Simulation summary

- C9H15NO8 (P21): r2SCAN+rVV10 avg. Bader charge (C) 0.74 e, avg. Bader charge (H) 0.28 e, avg. Bader charge (O) -1.22 e, avg. Bader charge (N) -1.11 e
- NbRhO4 (Cmmm): r2SCAN avg. Bader charge (Rh) 1.51 e, avg. Bader charge (Nb) 2.85 e, avg. Bader charge (O) -1.09 e
- Zn5Ga7 (C2/m): r2SCAN avg. Bader charge (Zn) 0.08 e, avg. Bader charge (Ga) -0.05 e
- FeTiO4 (I-4m2): r2SCAN+U avg. Bader charge (Fe) 2.01 e, avg. Bader charge (Ti) 2.41 e, avg. Bader charge (O) -1.11 e
- ZnRuBaP (P4/nmm): r2SCAN avg. Bader charge (Ba) 1.22 e, avg. Bader charge (Ru) -0.14 e, avg. Bader charge (Zn) -0.41 e, avg. Bader charge (P) -0.68 e
- Sr2LiNaBr6 (R3): r2SCAN+rVV10 avg. Bader charge (Na) 0.87 e, avg. Bader charge (Li) 0.92 e, avg. Bader charge (Sr) 1.60 e, avg. Bader charge (Br) -0.83 e
- SnMgAg2Se4 (I-4): r2SCAN+rVV10 avg. Bader charge (Ag) 0.33 e, avg. Bader charge (Mg) 1.64 e, avg. Bader charge (Sn) 1.30 e, avg. Bader charge (Se) -0.90 e
- CaSr2N (Immm): r2SCAN+rVV10 avg. Bader charge (Sr) 1.05 e, avg. Bader charge (Ca) 0.00 e, avg. Bader charge (N) -2.09 e
- C18H13BF2N2O3 (P-1): r2SCAN+rVV10 avg. Bader charge (C) 0.26 e, avg. Bader charge (H) 0.09 e, avg. Bader charge (B) 2.43 e, avg. Bader charge (O) -1.16 e, avg. Bader charge (N) -1.52 e, avg. Bader charge (F) -0.86 e
- Ta6AlC3S6 (C2/m): r2SCAN avg. Bader charge (Al) 2.37 e, avg. Bader charge (Ta) 1.83 e, avg. Bader charge (C) -2.04 e, avg. Bader charge (S) -1.21 e
- Ru2ZrAl (P4/mmm): r2SCAN avg. Bader charge (Ru) -1.62 e, avg. Bader charge (Zr) 1.57 e, avg. Bader charge (Al) 1.66 e
- PdIrNi2 (R-3m): r2SCAN avg. Bader charge (Ni) 0.27 e, avg. Bader charge (Ir) -0.30 e, avg. Bader charge (Pd) -0.24 e
- Sc2Ge (Pnma): r2SCAN avg. Bader charge (Sc) 1.16 e, avg. Bader charge (Ge) -2.32 e
- In2LaBa2Sb4 (C2/m): r2SCAN+rVV10 avg. Bader charge (Ba) 1.32 e, avg. Bader charge (La) 1.55 e, avg. Bader charge (In) 0.28 e, avg. Bader charge (Sb) -1.19 e
- Ru2KO8 (C2/m): r2SCAN avg. Bader charge (K) 0.91 e, avg. Bader charge (Ru) 2.35 e, avg. Bader charge (O) -0.70 e
- Sn2Ga3RhSc3 (P-62m): r2SCAN avg. Bader charge (Sc) 1.50 e, avg. Bader charge (Rh) -1.40 e, avg. Bader charge (Ga) -0.10 e, avg. Bader charge (Sn) -1.40 e
- Sn3Te2Se (P-3m1): r2SCAN+rVV10 avg. Bader charge (Sn) 0.76 e, avg. Bader charge (Te) -0.69 e, avg. Bader charge (Se) -0.89 e
- In2Ca5As6 (Pbam): r2SCAN+rVV10 avg. Bader charge (Ca) 1.43 e, avg. Bader charge (In) 0.58 e, avg. Bader charge (As) -1.38 e
- In7Bi (I4/mmm): r2SCAN avg. Bader charge (In) 0.04 e, avg. Bader charge (Bi) -0.25 e
- In2KRbBr4 (P2/m): r2SCAN+rVV10 avg. Bader charge (Rb) 0.83 e, avg. Bader charge (K) 0.84 e, avg. Bader charge (In) 0.72 e, avg. Bader charge (Br) -0.78 e
- MoTi (Cmmm): r2SCAN avg. Bader charge (Ti) 0.95 e, avg. Bader charge (Mo) -0.95 e
- ZrIrSb (F-43m): r2SCAN avg. Bader charge (Zr) 1.72 e, avg. Bader charge (Ir) -1.69 e, avg. Bader charge (Sb) -0.03 e
- Mo4W2Nb3 (P-3m1): r2SCAN avg. Bader charge (Nb) 0.62 e, avg. Bader charge (W) -0.39 e, avg. Bader charge (Mo) -0.27 e
- Pd3CaP (P4/nmm): r2SCAN avg. Bader charge (Ca) 1.46 e, avg. Bader charge (Pd) -0.37 e, avg. Bader charge (P) -0.33 e
- PuYK2O6 (Fm-3m): r2SCAN+U avg. Bader charge (K) 0.86 e, avg. Bader charge (Y) 2.25 e, avg. Bader charge (Pu) 2.78 e, avg. Bader charge (O) -1.12 e
- Pt4Pd5Mg2 (P-1): r2SCAN avg. Bader charge (Mg) 1.63 e, avg. Bader charge (Pd) -0.24 e, avg. Bader charge (Pt) -0.51 e
- Zn2Mg3Sr4 (C2/m): r2SCAN avg. Bader charge (Sr) 1.12 e, avg. Bader charge (Mg) 0.02 e, avg. Bader charge (Zn) -2.27 e
- C12H10Cl2N2 (P-1): r2SCAN+rVV10 avg. Bader charge (C) 0.22 e, avg. Bader charge (H) 0.04 e, avg. Bader charge (N) -1.27 e, avg. Bader charge (Cl) -0.23 e
- vanadyl arsenate (Pna21): r2SCAN avg. Bader charge (V) 2.41 e, avg. Bader charge (As) 2.90 e, avg. Bader charge (O) -1.06 e
- Sn3SbSe2 (Pnma): r2SCAN+rVV10 avg. Bader charge (Sn) 0.72 e, avg. Bader charge (Sb) -0.42 e, avg. Bader charge (Se) -0.87 e
- KGeON (Pca21): r2SCAN avg. Bader charge (K) 0.83 e, avg. Bader charge (Ge) 2.21 e, avg. Bader charge (O) -1.37 e, avg. Bader charge (N) -1.68 e
- Fe6SiB2 (Immm): r2SCAN avg. Bader charge (Fe) 0.27 e, avg. Bader charge (Si) -0.20 e, avg. Bader charge (B) -0.71 e